{"compound": "Sb2Se", "space_group": "P-3m1, No. 164", "method": "r²SCAN+rVV10", "ΔHf [eV per atom]": -0.14}